the gas-phase dissociation Mg(OH)(OEt) → Mg(OH) + OEt | PBE0-D3(BJ)//ωB97X-D3(BJ) (remark: not checked against measurements; a structure keeps a stray imaginary mode) | BDE(0 K): 3.74 eV
Ge(100)-(2×1) with coadsorbed OH and H (one pair per dimer, all OH along one edge of the dimer row), band of the N-C stretch of CH3 bonded to N (mixed with the skeletal bend at Hf bonded to three N and O; N-C stretch of CH2 bonded to C and N; the higher in wavenumber of 2 such; 3 modes per cell) at the reacting site after the step O-H* + Hf(NEtMe)4 → O-Hf(NEtMe)3* + HNEtMe, 1.3 nm² supercell | rev-vdW-DF2 (remark: the product may have lower forms) | intensity-weighted band centre (harmonic): 1122 1/cm
the CsCl-type RuSi(110) / 6.7 O atoms per nm² / CsCl-type RuSi(110) junction, listed from the bottom up, close-packed rows parallel | r²SCAN (remark: an idealized interface; a lower structure may exist) | electrons lost per unit area by the O (Bader analysis, negative if gained): -10.4 e/nm²
SiHCl3 adsorbed on OH-terminated amorphous SiO2 (4.1 OH nm⁻²), undissociated, 0.69 molecules/nm² | r2SCAN+rVV10 (remark: one small patch, and a learned potential made the glass; the surface is metastable, as it has a lower form) | sum of the net atomic Bader charges over the adsorbate: 0.02 e | vacuum level shift ΔE_vac due to adsorption: -0.11 eV
Re2Al [I4/mmm], jump of one host Re atom into a neighboring Re vacancy, 2.62 Å jump with fractional vector -0.5, 0.5, -0.16 | PBEsol (remark: not checked against measurements; not relaxed in its magnetic state) | saddle-point energy relative to the initial state: 2.07 eV
reaction 2 RuCp2(g) + 3 SiHCl3(g) + 13 H2(g) → Ru2Si3(s) + 10 C2H4(g) + 9 HCl(g) | ωB97M-V with measured sublimation enthalpies and rev-vdW-DF2's formation energy of the solid (remark: this method missed its lab check) | enthalpy change of the reaction at 298 K: 3.85 eV
amorphous In-Zn oxide (In:Zn = 1:1), O atom (bonded to 3 In and 1 Zn; 3.12 Å from the defect) at an O vacancy (charge 0; the missing O was bonded to 2 In and 1 Zn; nearest metals In at 1.7 Å, Zn at 1.7 Å, In at 1.8 Å, Zn at 3.4 Å and Zn at 3.5 Å) | r²SCAN (remark: not checked against measurements; a learned potential made the glass; with the core hole its sign may differ) | initial-state O 1s core-level binding energy shift relative to the O average in the defect-free film: 0.09 eV | initial-state chemical shift of the O 1s XPS binding energy from the same atom's defect-free value: -0.01 eV
gas-phase dissociative electron attachment e⁻ + ZnEt(OSiMe3) → Zn(OSiMe3)⁻ + C2H5 | ωB97M-V//ωB97X-D3(BJ) (remark: not checked against measurements) | Eth (thermochemical, 0 K): 1.05 eV
Al3Lu [Pm-3m], interstitial carbon atom | r²SCAN | relaxation volume V_rel calculated with a supercell of 216 lattice sites: 9.3 Å^3 | shortest defect–Al distance: 2.04 Å | Bader net charge of the carbon atom forming the defect: -3.25 e
ZnTe, substitutional nickel on the zinc site | DD-RSH-CAM (remark: this method missed its lab check on levels) | photoluminescence linewidth at 300 K for recombination of a valence-band hole with the defect in charge state -1: 0.24 eV
the reaction CH2NH* → CH2N* + H* on Si-terminated HfSi(210) (axes b < c < a) | RPBE//rev-vdW-DF2 (remark: not checked against measurements) | surface reaction energy ΔE, each adsorbate in its own cell: -0.09 eV
Mo(NH3)Cl* → MoCl* + NH3* on the Mo/N-terminated β-Mo2N(001) surface | harmonic transition-state theory on RPBE//rev-vdW-DF2 | log10 of the forward rate constant in s⁻¹ at 200 °C: 2.8 | log10 of the forward rate constant in s⁻¹ at 300 °C: 4.5 | log10 of the forward rate constant in s⁻¹ at 400 °C: 5.7
2H-WSe2 [P63/mmc], O on Se's site next to a vacancy of W, 2H polytype, at the measured lattice, charge 0, Cs symmetry, local vibrational mode: the 3rd highest of 4 | RPBE (remark: the ground state's spin is unsure; may lie within the host's longitudinal optical band) | wave number within the harmonic approximation: 305 1/cm
wet-etch step in which H3PO4 in water breaks the Ge-Si bond of the SiGe cluster model Ge(SiH3)(OH)2-SiH3, 3 additional explicit H₂O, etchant at 1 mol L⁻¹, alternative pathway (direct, no adduct) rather than the lowest found | PBE0-D3(BJ)/SMD//B3LYP-D4 (remark: this method missed its lab check; ωB97M-V's barriers for Ge and SiGe are far above those from measured etch rates) | Gibbs free energy of activation ΔG‡ at 25 °C for the greatest climb from the reactants or any previously reached minimum: 150.4 kJ mol⁻¹
fluorine substituting for oxygen in amorphous indium gallium zinc oxide (In:Ga:Zn = 4:1:1), in place of an O atom that had three In nearest neighbors at 2.07, 2.10 and 2.23 Å | HSE06 (relaxed in HSE06) (remark: a learned potential made the glass; not checked against measurements; one site in one model) | V_O filling energy per ½F2 (charge 0 vacant, +1 occupied, εF at the CBM, negative if energy is released): -4.67 eV | V_O filling energy per ½F2 (charge +2 vacant, +1 occupied, εF at the CBM, negative if energy is released): -4.30 eV
gas-phase reaction [NiCl2]2 → 2 NiCl2 | a collision-limit estimate on ωB97M-V//PBE0-D3(BJ) (remark: not checked against measurements; spin-contaminated; a ground state's spin is unsure) | log10 of an upper bound on the high-pressure rate constant in s⁻¹ at 200 °C: 2.8 | log10 of an upper bound on the high-pressure rate constant in s⁻¹ at 300 °C: 5.3 | log10 of an upper bound on the high-pressure rate constant in s⁻¹ at 400 °C: 7.1
SiCl(CH3)2* → SiClCH3* + CH3* on W(110) | harmonic transition-state theory on r2SCAN+rVV10//rev-vdW-DF2 (remark: the same calculation in rev-vdW-DF2 missed its lab check on barriers; further bonds break past the saddle) | log10 of the forward rate constant in s⁻¹ at 200 °C: 7.3 | log10 of the forward rate constant in s⁻¹ at 300 °C: 8.3 | log10 of the forward rate constant in s⁻¹ at 400 °C: 9.0 | log10 of the reverse rate constant in s⁻¹ at 300 °C, per site at unit coverages: 5.7
phosphosilicate glass (PSG) with P:Si = 1:8 (Si32P4O74 model), reaction P=O + H2O → P(OH)-OH of one molecule with one P=O bond, at one 1.45 Å bond picked for a low transition state and for a low product, with the attacked P bonded to 4 O, and the double bond's O to 1 P | r2SCAN on r2SCAN+rVV10 geometries (remark: the same calculation in r2SCAN+rVV10 missed its lab check on reaction energies; the glass is a bond-switching model) | product-state energy with the free molecule plus empty glass as the zero of energy (negative = more stable): 0.09 eV
BiH2 + H⁻ channel of DEA to gaseous BiH3 | PBE0-D3(BJ)//ωB97X-D3(BJ) (remark: not checked against measurements) | Eth (thermochemical, 0 K): 1.84 eV
aqueous reaction of [Cu(H2O)4]⁺ with C3H4N2 to form [Cu(C3H4N2)(H2O)2]⁺ and 2 H2O, ligand, in any protonation state: imidazole | PBE0-D3(BJ)/SMD//B3LYP-D4 with 12 explicit outer waters (remark: the same calculation in ωB97M-V/SMD missed its lab check; the method's mean absolute error on like measurements is 2.2 log units; a structure keeps a stray imaginary mode) | decadic logarithm of the complexation constant at 25 °C: 6.2
gas-phase reaction TaCl5(py) → TaCl5 + pyridine, py: pyridine | a collision-limit estimate on ωB97M(2)//PBE0-D3(BJ) (remark: not checked against measurements) | log10 of an upper bound on the high-pressure rate constant in s⁻¹ at 200 °C: 4.6 | log10 of an upper bound on the high-pressure rate constant in s⁻¹ at 300 °C: 7.1 | log10 of an upper bound on the high-pressure rate constant in s⁻¹ at 400 °C: 8.8
the second transition state in the aqueous cleavage of the Si-O bond of Si(OH)F2-OSiH3 (a cluster model of SiO2) by NH2OH (by its O), 3 further explicit waters, etchant at 1 mol/L, associative path; at this point: Si-O forms | ωB97M-V/SMD//B3LYP-D4 | bond order (Wiberg) of the Si–O linkage to the departing fragment: 0.64 | q_IAO(central Si): 1.92 e | net atomic charge of the leaving O from IAO population analysis: -1.02 e | Wiberg bond index of the forming Si–O bond: 0.13
H-transfer step from adsorbed CH2C(CH)CH2 to the Ru(10-11) surface, CH2C(CH)CH2* → CH2C(C)CH2* + H* | optB88-vdW//rev-vdW-DF2 (remark: not checked against measurements) | surface reaction energy ΔE, each adsorbate in its own cell: -0.46 eV
dangling orbital on nitrogen back-bonded to one Al and two Ga atoms close to where Al2O3 meets the Al0.25Ga0.75N(0001) surface, 1.1 Å into the Al0.25Ga0.75N from interface 2, the N face, (000-1), of Al0.25Ga0.75N against Al2O3, total charge 0, reaction: N• + H2 → N-H + H | HISS (remark: one path at one site in one model; the start was held apart, and is no minimum; a doubtful saddle; no saddle lies above both ends; not checked against measurements) | forward barrier height: 0.00 eV
gaseous Mo(CO)3(CNMe), name: tricarbonyl(methyl isocyanide)molybdenum | ωB97M-V//ωB97X-D3(BJ) (remark: not checked against measurements) | VEA: 0.74 eV | adiabatic electron affinity Eea: 1.05 eV | anion vertical detachment energy: 1.71 eV
interstitial Cl in amorphous In-Ga-Zn oxide (In:Ga:Zn = 1:4:1), at a site where it rests at charge -1 as a chloride ion, with Cl bonded to Zn at 2.46 Å, In at 2.79 Å, In at 2.89 Å, Fermi level at the conduction band minimum, against ½Cl2 | r²SCAN (remark: a learned potential made the glass; not checked against measurements; one site in one model; includes a lasting rearrangement of the glass) | defect formation energy, q = -1: -0.63 eV
Co(CO)4 adsorbed on Si-terminated CoSi2(111) | rev-vdW-DF2 (remark: this method missed its lab check) | adsorbate binding energy (negative = attractive): -1.89 eV | formation energy referenced to solid Co and gas-phase CH4, H2O and H2: 6.75 eV
gas-phase ion-pair formation e⁻ + Hf(NMe2)3(NEtMe) → Hf(NMe2)2(NEtMe)⁺ + NMe2⁻ + e⁻ | r2SCAN-D4//ωB97X-D3(BJ) (remark: not checked against measurements) | Eth (thermochemical, 0 K): 8.67 eV
fluorinated α-Al2O3(0001) with 10.2 F/nm², reaction AlCl3* → Al vacancy + AlCl3(g) at a top Al atom (originally bonded to 3 F and 3 O), 1.37 nm² supercell with the surface rebuilt | rev-vdW-DF2//r2SCAN+rVV10 (remark: not checked against measurements; a state may be metastable; the starting site has a lower form; the surface has many rebuilt forms, and lower ones may exist) | energy required for desorption of the etch product: 3.80 eV
β-Si3N4(0001) surface terminated with 6.0 F and 6.0 NH per nm², ligand transfer F* + Sn(acac)2 → acac* + SnF(acac), which hands acac to a top Si atom (originally bonded to 3 N and 1 F), surface unit cell of 1.50 nm² | ωB97M-V//r2SCAN+rVV10 (remark: not checked against measurements) | adsorption energy before reaction (negative if bound): -0.79 eV | energy of the adsorbed product state with respect to the separated reactants: -0.47 eV | energy of reaction from isolated reactants to desorbed products, with the surface in its most stable structure found: 0.26 eV
electron-induced dipolar dissociation of gaseous TiH3(SH) into H⁻ and rearranged TiH2(SH)⁺ | CCSD(T)//ωB97X-D3(BJ) (remark: not checked against measurements) | Eth (thermochemical, 0 K): 9.00 eV
amorphous indium gallium zinc oxide with an atomic ratio of In:Ga:Zn = 1:2:1, O atom (neighbours Ga at 1.81 Å (which has 4 O), Ga at 1.82 Å (4 O), Zn at 1.98 Å (4 O)), melt-quench model no. 4, without defects, 1 eV smearing, energy calibration from the experimental ZnO peak position | r2SCAN with half a core hole (remark: such values missed their lab check; a learned potential made the glass) | O K-edge onset energy (σ = 0.25 Mb): 532.96 eV | O K-edge absorption centroid position in the 528–548 eV window: 539.43 eV | O K-edge XANES peak energy (peak 1 of 2): 537.7 eV | O K-edge NEXAFS peak energy (2nd peak out of 2): 541.2 eV